DFT results

the reaction AlCpCl* → AlCl* + (Cp)* on Al/Sc-terminated Al3Sc(111) by RPBE//rev-vdW-DF2 (remark: this method puts whole depositions too far uphill) => reaction energy E_rxn, non-interacting separate adsorbates -0.68 eV
amorphous InGaZnO₄ (a-InGaZnO₄), Ga atom (neighbours O at 1.86, 1.89, 1.92, 1.93 and 2.00 Å; nearest metal In at 2.94 Å), defect-free quenched configuration #7 by LAK ΔSCF on r2SCAN geometries (remark: not checked against measurements; a learned potential made the glass) => Ga 2p core-level binding energy shift relative to the Ga average in the defect-free film -0.26 eV
anion dissociation (SnH(NH₂)₂⁻ → Sn(NH₂)₂⁻ + H, gas phase) by ωB97M-V//ωB97X-D3(BJ) (remark: not checked against measurements) => dissociation energy at 0 K 2.84 eV
wurtzite zinc monoxide, copper–vacancy defect pair (CuZn–VZn), charge -1, spin 1, about Cs symmetry, nucleus: Zn with 4 O at 1.96 to 2.01 Å, 3.28 Å from the atom with the most spin, mean of 2 alike by DFT-HSE06 (remark: the isotropic part lacks core polarization) => isotropic part of the zinc-67 hyperfine coupling -2.44 MHz, ⁶⁷Zn anisotropic hyperfine constant b (A∥ = a + 2b) -0.23 MHz
the gas-phase dissociation Ga(C5Me5)Me2⁺ (rearranged) → GaMe2 + C5Me5⁺ by ωB97M-V//ωB97X-D3(BJ) (remark: not checked against measurements) => dissociation energy at 0 K 2.75 eV
wurtzite-type CoO(0001) surface with a bridging OH coverage of 5.7 nm⁻² (model of the native oxide of Co), full inhibitor layer of butanethiol (bound by BuSH + OH* → C4H9S* + H2O), surface cell area 1.40 nm², 5.7 molecules nm⁻² by HSE06-D3(BJ)//r2SCAN+rVV10 (remark: r2SCAN+rVV10 missed its lab check on layers' densities and losses) => average reaction energy per molecule -0.93 eV, reaction energy of re-inserting the least stable molecule into the layer -0.95 eV
NH₂/NH-terminated a-Si₃N₄ (4.3 NH₂ nm⁻², 4.3 NH nm⁻²), Hf atom (bonded to 4 I, and to 2 N of the surface) of intact adsorbed HfI4, 0.86 nm⁻² coverage by HSE06 ΔSCF on r2SCAN+rVV10 geometries (remark: not checked against measurements; one small patch, and a learned potential made the glass; the surface is metastable, as it has a lower form; at best metastable, as a reacted form is lower; less sure, as electrons probably drifted into a level that the hole pulls down; less sure for a transition metal in a compound) => XPS chemical shift of Hf 4f7/2 vs. Hf bonded to 4 I in HfI₄(g) -2.39 eV
cubic Ni₃Si (trinickel silicide) (Pm3̄m), V_Ni–C complex, C in 5-fold Ni coordination by DFT-r2SCAN (remark: rough, from a coarse k-mesh) => defect relaxation volume 4.5 Å³
an extra Cu atom in organosilicate glass (SiCOH) with one methyl group to each Si, charge +2, Fermi level at mid-gap, mean over cells' lowest sites by PBEsol on r2SCAN geometries (remark: not checked against measurements; the glass is a bond-switching model) => solution energy relative to bulk Cu 5.81 eV, E_sol vs. isolated Cu atom 1.73 eV
cubic Mo-Al compound Mo₃Al (Pm3̄n), vacancies created by randomly removing Mo atoms, 6.2 defects per 100 lattice sites, i.e. 8% of the Mo sublattice, static lattice, directionally averaged by PBEsol + Kubo-Greenwood (remark: not checked against measurements) => ρ0 152 uOhm cm, residual resistivity per unit defect concentration 24 μΩ cm per % of sites
non-crystalline Ga-Zn oxide of metal composition Ga:Zn = 2:1, Ga atom (neighbours O at 1.80, 1.81, 1.87 and 1.95 Å; nearest metal Ga at 3.10 Å; 3.39 Å from the defect) at interstitial H (charge 0; as H on metal; nearest metals Zn at 1.7 Å, Zn at 2.8 Å, Ga at 3.2 Å, Ga at 3.3 Å and Ga at 3.4 Å) by HSE06 on r2SCAN geometries (remark: a learned potential made the glass; this form is never the stable one in HSE06) => integrated s spin density within the atom's PAW sphere 0.000 electrons, p-orbital spin population in the atom's PAW sphere -0.001 electrons, spin-up minus spin-down d occupation in the atom's PAW sphere 0.000 electrons
tetragonal (P42/nmc) ZrO2 with La on 6.25% of the cation sites, Al on 6.25% of the cation sites and compensating vacancies on 3.12% of the O sites, stress-free, one quasi-random Zr28La2Al2O62 cell by DFT-r2SCAN (remark: the same calculation in r2SCAN+rVV10 missed its lab check; the polar phase is strongly distorted; the tetragonal cell is distorted, and is tetragonal only on average) => relative energy with respect to the ferroelectric Pca2_1 phase -50.1 meV per formula unit
O₂ as a molecular interstitial in an amorphous oxide with cation composition In:Ga = 1:2, void-adjacent site where it sits as triplet O₂ in charge state 0, neither O bonded to a metal by DFT-HSE06 (remark: a learned potential made the glass; not checked against measurements, and a related check on crystals missed; one site in one model; includes a lasting rearrangement of the glass) => effective Hubbard correlation energy U of the defect -0.01 eV
amorphous In-Ga-Zn oxide (In:Ga:Zn = 4:2:3), O atom (bonded to 1 In, 1 Ga and 1 Zn; 3.61 Å from the defect) at interstitial H (charge +1; as a hydroxyl; nearest metals Ga at 2.3 Å, Zn at 2.4 Å, Ga at 2.8 Å, In at 3.1 Å and Zn at 3.2 Å) by LAK on r2SCAN geometries (remark: such values missed their lab check; a learned potential made the glass; the sign means little, as η is near 1) => ¹⁷O QCC (C_Q) 4.06 MHz
single Sb adatom on substrate-free graphene with a Stone-Wales defect by HSE06+rVV10 on r2SCAN+rVV10 geometries (remark: not checked against measurements) => out-of-plane migration barrier through the layer from the landing site 6.73 eV
adsorbate-free Cu(111) against model SiOCH (methylated a-SiO₂, 2.8 Si-bound CH₃ and 1.4 OH per square nanometre), initial uptake of bis(ethylcyclopentadienyl)ruthenium after the inhibitor hexanethiol (100 Pa; a full layer wherever it stays), P_prec = 10 Pa by transition-state theory on optB88-vdW//r2SCAN+rVV10 (no better than guessing on published processes) (remark: r2SCAN+rVV10 missed its lab check on sticking probabilities; first steps on ideal surfaces, not a film's selectivity; one patch of a glass that a learned potential made; the slab may have a lower form; this approach missed its lab check on selectivity; uptake on Cu(111) is rough; uptake on SiOCH may be too high) => base-10 logarithm of the uptake rate on Cu(111) relative to SiOCH at 250 °C -38.4
C solute at the CSL-matched Cu(111)‖Ru(0001) interface, one solute per 0.72 nm² of interface, lattice-matched at 13:12 surface cells with a 16.1° twist, mismatch strain of -2.7% and -2.7% taken up by Ru by DFT-r2SCAN (remark: this method missed its lab check; an idealized interface, with no sites tried inside the Ru; the conductor would break within itself first) => Rice-Wang ΔW_sep per solute, solute retained on the cleaved Ru surface (< 0 embrittling) -0.34 eV, solute-induced change in work of separation, with the solute on the Ru side after fracture -0.08 J/m^2
interstitial Li in amorphous Ta₅₀Si₂₀N₃₀, initially placed in the largest voids and relaxed, averaged over sites by PBEsol on r2SCAN geometries (remark: not checked against measurements; a learned potential made the glass) => solution energy relative to bulk Li -0.11 eV
non-crystalline In-Zn oxide of metal composition In:Zn = 1:2, Zn atom (neighbours O at 1.93, 1.97 and 1.99 Å; H at 1.60 Å; nearest metal In at 2.82 Å; 1.6 Å from the defect) at interstitial H (charge -1; as H on metal; nearest metals Zn at 1.6 Å, In at 2.0 Å, Zn at 2.3 Å, Zn at 2.8 Å and In at 3.3 Å) by HSE06 ΔSCF on r2SCAN geometries (remark: not checked against measurements; a learned potential made the glass; usually not the lowest form at this charge; without the cell's charged background, about 0.2 eV higher per unit of positive charge) => Zn 2p core-level binding energy shift relative to the Zn average in the defect-free film -0.02 eV
H⁺ fragment ion production via e⁻ + GeHF → GeF + H⁺ + 2e⁻ in the gas phase by PBE0-D3(BJ)//ωB97X-D3(BJ) (remark: not checked against measurements) => thermochemical reaction threshold ΔE(0 K) 16.35 eV
electron-induced heterolytic cleavage SO₂Cl → SO₂⁺ + Cl⁻ in the gas phase by B2GP-PLYP-D3(BJ)//ωB97X-D3(BJ) (remark: not checked against measurements) => thermochemical reaction threshold ΔE(0 K) 9.11 eV
gas-phase dissociation InMe2(tBu)⁻ → InMe2⁻ + tBu by ωB97M-V//ωB97X-D3(BJ) (remark: not checked against measurements) => dissociation energy at 0 K 1.38 eV
N vacancy with added F near the Si₃N₄/Si(001) interface, 0.1 Å deep in Si, measured from interface 1 by HISS (remark: one site in one model; not checked against measurements) => passivation reaction energy referenced to molecular F₂ (EF at Si mid-gap, negative = exothermic) -5.19 eV, defect passivation energy with HF as the reactant and 1/2 H₂ as the byproduct (Fermi energy at the center of the silicon bandgap, negative if exothermic) -2.15 eV
aqueous half-reaction [Au(C2O4)(H2O)2]⁺ + 2 e⁻ ⇌ [Au(C2O4)(H2O)]⁻ + H2O, ligand, in any protonation state: oxalate by ωB97M-V/SMD//B3LYP-D4 with 12 explicit outer waters plus a DLPNO-CCSD(T) correction found without them (remark: the method's mean absolute error on like measurements is 0.09 V) => standard redox potential (vs. SHE) 1.10 V